Simulation summary

- two-atom system of uncharged Sc and Ba in free space, lowest-lying state found, central collision (b = 0), energy in the centre-of-mass frame: scalar-relativistic LDA (remark: not checked against measurements) minimum interatomic separation R_min in a collision at 1 eV 2.128 Å, minimum interatomic separation R_min in a collision at 3 eV 1.972 Å, minimum interatomic separation R_min in a collision at 10 eV 1.726 Å, minimum interatomic separation R_min in a collision at 30 eV 1.458 Å, minimum interatomic separation R_min in a collision at 100 eV 1.141 Å, minimum interatomic separation R_min in a collision at 300 eV 0.869 Å
- an isolated pair of neutral Sc and Hf atoms, lowest electronic state found, head-on collision, by centre-of-mass energy: scalar-relativistic CCSD(T) (remark: not checked against measurements; lacks spin-orbit coupling, which matters here) minimum interatomic separation R_min in a collision at 10 eV 1.581 Å, minimum interatomic separation R_min in a collision at 30 eV 1.347 Å
- an isolated pair of neutral Ca and Bi atoms, lowest electronic state found, head-on collision, by centre-of-mass energy: scalar-relativistic ωB97M-V (remark: not checked against measurements) minimum interatomic separation R_min in a collision at 300 eV 0.904 Å, minimum interatomic separation R_min in a collision at 1000 eV 0.649 Å, minimum interatomic separation R_min in a collision at 3000 eV 0.4562 Å
- two-atom system of uncharged Kr and Xe in free space, lowest-lying state found, central collision (b = 0), energy in the centre-of-mass frame: scalar-relativistic PBE0 (remark: the same calculation in r2SCAN missed its lab check on noble gases' repulsion below 80 eV) minimum interatomic separation R_min in a collision at 1 eV 2.831 Å, minimum interatomic separation R_min in a collision at 3 eV 2.477 Å, minimum interatomic separation R_min in a collision at 10 eV 2.063 Å, minimum interatomic separation R_min in a collision at 30 eV 1.667 Å, minimum interatomic separation R_min in a collision at 100 eV 1.273 Å, minimum interatomic separation R_min in a collision at 300 eV 0.961 Å